* O3 Si1 Sn1 (space group Pm$\bar{3}$m): revPBE c$_{44}$ 203.3 GPa, VRH Poisson's ratio 0.253, longitudinal wave speed c$_L$ in a polycrystal 7.632 km s⁻¹, aggregate shear-wave velocity V$_S$ 4.390 km s⁻¹, Debye characteristic temperature from elastic data 664.0 K
* Pb2 Se3 Sn1 (space group P$\bar{3}$m1): PET-OMat-S (machine-learned potential) c$_{44}$ 37.44 GPa, VRH Poisson's ratio 0.280, longitudinal wave speed c$_L$ in a polycrystal 3.213 km s⁻¹, aggregate shear-wave velocity V$_S$ 1.775 km s⁻¹, Debye characteristic temperature from elastic data 191.0 K